## Ag-Au-Zn compound Ag8Au2Zn (#12)
r²SCAN results
colour parameter L*: 97
CIE a*: -4
b*: 12
C*ab: 13

## HfAuZn (P-6m2)
r²SCAN results
colour parameter L*: 80
CIE a*: 1
b*: 5
C*ab: 5

## Cu-Al-Sn compound Cu6AlSn (#187)
r²SCAN results
colour parameter L*: 73
CIE a*: 8
b*: -9
C*ab: 12

## Ta-Ni-Pd compound TaNiPd2 (#139)
r²SCAN results
colour parameter L*: 80
CIE a*: 0.00
b*: -2
C*ab: 2